Computed values

We ran PBEsol on trigonal KMgBiI6 in P312 (+1% biaxial strain parallel to (0001)) (remark: doubtful) and found that its hole effective mass mh* harmonically averaged over directions is 2.199 m_e.

We ran MN15-L on trigonal Ba2PbS3 in P-3m1 (remark: doubtful) and found that its hole effective mass mh* harmonically averaged over directions is 1.118 m_e.